DFT results

When Al₂AsSb (space group P4̄m2, no. 115) is calculated with PET-MAD-S 1.6+D3(BJ) (machine-learned potential), the lowest optical phonon at the zone centre (negative if imaginary) is 81.85 cm⁻¹.